DFT results

Compound  Space group  Case  Functional  Remark  Result
PdZrWSe6  -  neutral W on the Se site (W_Se) (site 3 of 6) in a sheet, 27 atoms per supercell  PBEsol  -  density of states N(E) averaged over approximately EF ± 0.4 eV 0.321 states/eV per atom
YHOS  P2_1/m, No. 11  -  DD-r²SCANH  -  calculated energy band gap 4.36 eV
TiMo2S6  Cm  sheet, 2 layers  HSE06+D3(BJ)  doubtful  VBM depth below vacuum 6.45 eV
Sc3InAl2N6  Pmmm, No. 47  -  r²SCAN0  -  calculated width of the largest electronic gap close to EF 2.897 eV; calculated occupied-unoccupied gap 2.897 eV
Y4CTe2  P-1  B substituting for C, 1 in 5  r2SCAN  -  a-axis length 3.935 Å; lattice parameter b 6.394 Å; lattice parameter c 8.047 Å; mean dopant–neighbour distance over the 6 closest atoms 2.552 Å; ΔV_atom/V_atom 0.799 %
BaSrCa2Sb2O  I4mm  (100) surface, 4.8 Å film  HISS  -  calculated energy band gap 1.19 eV
SrMgZnF6  P312, No. 149  -  HSE06  -  calculated energy band gap 7.76 eV
In3GaAl2P6  Pm, No. 6  neutral vacant Al site (Va_Al) (site 2 of 2), 24 atoms per supercell  revTPSS  doubtful: the moment doesn't fit the electron count, so bands are partly filled on this k-mesh  total spin moment per cell 1.207 Bohr magnetons; largest on-site spin moment 0.268 Bohr magnetons
Nb2VAu  P4/mmm, No. 123  -  MACE-MPA-0 (machine-learned potential)  -  isotropic shear modulus μ (Hill approximation) 36.91 GPa; E_VRH 102.0 GPa; c11 189.9 GPa; c12 145.3 GPa; c13 116.6 GPa; c33 174.8 GPa
InSbGeTe4  R3m, No. 160  neutral Sb on the Te site (Sb_Te) (next to 3 Ge and 3 Sb), 28-atom supercell, referenced to the pure elements  PET-OMat-S (machine-learned potential)  doubtful: it includes the strain energy of another functional's geometry  defect formation energy 0.77 eV
L12 Pt3In  -  substitutional W impurity at the In site (W_In), substituted fraction x = 1/8  optB88-vdW  -  density of states N(E) averaged over approximately EF ± 0.4 eV 0.571 states/eV per atom
BaIn2S2Se2  Cccm, No. 66  substitutional P impurity at the S site (P_S), substituted fraction x = 1/8  PBEsol  -  substitution energy 2.47 eV
LaNbPO  P4/nmm  (100) surface, 8.0 Å film  PBEsol+DMFT  -  maximum long-time d-shell magnetic moment in the paramagnetic phase 0.393 Bohr magnetons; largest equal-time local magnetic moment of any d shell 1.752 Bohr magnetons; quasiparticle mass renormalization 1.264
TaNb4CN4  I4mm, No. 107  (110) slab, film thickness 4.4 Å  PBEsol  -  E_vac − EF 3.37 eV
BaGaSbF  P4/nmm, No. 129  (100) slab, film thickness 9.6 Å  PBEsol  -  VBM depth below vacuum 3.51 eV
Ca3FeO4  Pm-3m  -  PBEsol  -  Hill-averaged Poisson ratio 0.242; vL (polycrystal) 7.708 km s⁻¹; polycrystalline shear wave velocity 4.496 km s⁻¹; Debye temperature from elastic wave velocities 639.7 K
Bi6O8ICl  I4/mmm  -  HSE06  -  heat of formation -1.16 eV/atom
Hf2Pt2GaBi  I-42d, No. 122  (110) slab, film thickness 8.9 Å  WC  -  E_vac − EF 4.12 eV
TiSn3S8  P2/m, No. 10  freestanding sheet, 1 layer thick  r²SCAN+D3(BJ)  -  VBM depth below vacuum 6.78 eV
LuHCl  -  neutral vacant H site (Va_H) in a sheet, 24 atoms per supercell  optB88-vdW  doubtful  E_vac − EF 3.85 eV
Ni6In2N  Fm-3m, No. 225  (111) slab, film thickness 4.3 Å  LDA  doubtful: it includes the strain energy of another functional's geometry  E_surf 1.80 J/m2
Ce2S3  -  (001)-oriented slab, thickness: approx. 8 Å  HSE06  -  magnetic moment 0.40 Bohr magnetons per atom
MoNi8  I4/mmm, No. 139  (100) slab, film thickness 3.7 Å  PBEsol  -  magnetic moment 0.37 Bohr magnetons per atom
CaMnAsH  P4/nmm, No. 129  -  SevenNet-l3i5 (machine-learned potential)  -  isotropic shear modulus μ (Hill approximation) 18.08 GPa; E_VRH 46.43 GPa; c11 72.74 GPa; c12 13.80 GPa; c13 26.30 GPa; c33 46.46 GPa